Simulation summary

crystal & space group & case & theory & remark & result \\
\hline
Hg3MgSe2Te2 & #35 & neutral Hg antisite on the Mg site, supercell size: 32 atoms & r2SCAN meta-GGA & - & calculated highest occupied to lowest unoccupied eigenvalue gap 0.056 eV \\
Ga2In4As3Sb3 & #1 & neutral Ga antisite on the Sb site (next to 1 Ga and 3 In), supercell size: 36 atoms & DFT (PBEsol) & - & calculated highest occupied to lowest unoccupied eigenvalue gap 0.000 eV \\
Ca2Nb2O7 & Fd-3m & Mo substituting for Nb, 1 in 8 & HSE06 hybrid DFT & - & calculated highest occupied to lowest unoccupied eigenvalue gap 1.632 eV; cell spin magnetic moment 1 μB; largest single-site spin moment (m_max) 0.601 μB \\
AgBC4N4 (silver tetracyanoborate) & #215 & Zr-for-Ag substitution, site fraction 1/4 & HSE03 & doubtful: the run may have ended in a false, metastable or unconverged electronic or spin state & calculated highest occupied to lowest unoccupied eigenvalue gap 0.259 eV \\